First-principles data

r2SCAN-D4/SMD//B3LYP-D4 predicts that the conversion of HCl and SiF2(SiH3)2 to SiF2Cl(SiH3) and SiH4 in an aqueous medium (1 molar in pure water, molecules treated as undissociated, explicit solvent omitted) (remark: checked against only a few measurements) has a Gibbs free energy of reaction at 25 °C of -110.3 kJ mol⁻¹. ωB97M-V/SMD//B3LYP-D4 gives the formation of B(OH)2(ONH2) and Si(OH)4 from NH2OH and Si(OH)3(OB(OH)2) in an aqueous medium (1 molar in pure water, molecules treated as undissociated, explicit solvent omitted) (remark: checked against only a few measurements) a Gibbs free energy of reaction at 25 °C of -3.8 kJ mol⁻¹ and a ΔE_rxn (electronic) of -0.4 kJ mol⁻¹.